GeSiO4 (P21), at 6 GPa / GGA-PBEsol / hole conductivity effective mass (directional harmonic mean) 1.843 m_0
KNaBi$_{2}$O$_{6}$ (R3, rhombohedral) / GGA-PBE / ΔH$_{f}$ -1.15 eV/atom